r2SCAN predicts that Ti4B5O (#63) has a shear modulus of 209 GPa and a Young's modulus (Y) of 489 GPa.